amorphous Si3N4 surface terminated with 4.3 NH2 and 4.3 NH groups per nm², band of the antisymmetric N-H stretch of hydrogen-bonded NH2 bonded to Si (one mode per cell) at the reacting site before the step N-H* + Hf(NMe2)4 → N-Hf(NMe2)3* + HNMe2, 1.2 nm² cell / DFT-PBEsol (remark: not checked against measurements; one small patch, and a learned potential made the glass) / IR intensity per cell with the field normal to the surface: 2.4 km/mol
amorphous SiO2 surface carrying 4.1 × 10¹⁴ OH/cm², band of the symmetric Si-C stretch of CH3 bonded to Si (mixed with the symmetric Si-O stretch of O bonded to two Si; motion of the slab's own bonds; one mode per cell) at the reacting site after the step O-H* + SiMe3(OEt) → O-SiMe3* + EtOH, 1.5 nm² cell / DFT-PBEsol (remark: not checked against measurements; one small patch, and a learned potential made the glass; the product may have lower forms; less sure, as it couples to atoms that were held) / IR intensity per cell with the field normal to the surface: 5.2 km/mol
clean Ir(111), band of the bend of IrH bonded to 9 Ir (the higher in wavenumber of 2 such; one mode per cell) at the reacting site after the step Pt(MeCp)Me3 → C9H15Pt* + H* (Pt(MeCp)Me3 dissociates at a C-H bond of the ring's methyl), 1.0 nm² cell / r2SCAN+rVV10 (remark: not checked against measurements; the product may have lower forms) / IR intensity per cell with the field normal to the surface: 0.0 km/mol
clean Ru(0001), band of the antisymmetric Ti-Cl stretch of Cl bonded to Ru and Ti (one mode per cell) at the reacting site before the step TiCl3* → TiCl2* + Cl* (earlier: TiCl4 dissociates at its bond to Cl), 1.0 nm² cell / r2SCAN+rVV10 (remark: not checked against measurements) / IR intensity per cell with the field normal to the surface: 0.5 km/mol
otherwise H-passivated (110) surface of Si, band of the symmetric C-H stretch of CH3 bonded to Ga (mixed with the symmetric C-H stretch of CH3 bonded to Si; 2 modes per cell) at the reacting site after the step Ga(CH3)3(g) → Ga(CH3)2* + CH3* (at two bonded surface atoms (bare Si and bare Si)), 1.3 nm² cell / DFT-PBEsol (remark: not checked against measurements; the product may have lower forms) / IR intensity per cell with the field normal to the surface: 4.9 km/mol
uncovered amorphous InGaZnO4, band of the rock of CH3 bonded to Al (the lower in wavenumber of 2 such; one mode per cell) at the reacting site after the step AlMe2* → AlMe* + Me* (earlier: AlMe3 monomer dissociates at its bond to Me), 1.2 nm² cell / DFT-PBEsol (remark: not checked against measurements; one small patch, and a learned potential made the glass; the product may have lower forms) / IR intensity per cell with the field normal to the surface: 7.4 km/mol
(-111) facet of monoclinic HfO2 hydroxylated to 2.3 terminal and 2.3 bridging OH sites per nm², band of the W-O stretch of O bonded to three Hf and W (mixed with the symmetric Hf-O stretch of O bonded to three Hf and W; one mode per cell) at the reacting site after the step O-H* + WF6 → O-WF5* + HF, 1.3 nm² cell / rev-vdW-DF2 (remark: not checked against measurements; other bonds also changed, which the equation doesn't show; the product may have lower forms) / IR intensity per cell with the field normal to the surface: 130 km/mol
bare Rh(111), band of the antisymmetric Rh-O stretch of O bonded to C and three Rh (mixed with the skeletal bend at Rh bonded to O and 9 Rh; 2 modes per cell) at the reacting site before the step OMe* → O* + CH3* (earlier: OMe is adsorbed alone), 1.0 nm² cell / r2SCAN+rVV10 (remark: not checked against measurements) / IR intensity per cell with the field normal to the surface: 0.0 km/mol
hydroxylated α-Al2O3(0001), with 15.3 bridging OH per nm², band of the Al-O stretch of OH bonded to two Al (mixed with the bend of OH bonded to two Al; 3 modes per cell) at the reacting site after the step O-H* + O-MoF5* → (O)2MoF4* + HF (earlier: MoF6 binds at O-H and loses F as HF), 1.4 nm² cell / DFT-PBEsol (remark: not checked against measurements; the product may have lower forms; less sure, as it couples to atoms that were held) / IR intensity per cell with the field normal to the surface: 14 km/mol
clean Mo(110), band of the bend of CH bonded to two C and Co (the 2nd highest in wavenumber of 6 such; one mode per cell) at the reacting site after the step CoCp(CO)2 → Co(C5H5)(CO)* + CO*, 1.1 nm² cell / rev-vdW-DF2 (remark: not checked against measurements; the product may have lower forms) / IR intensity per cell with the field normal to the surface: 0.0 km/mol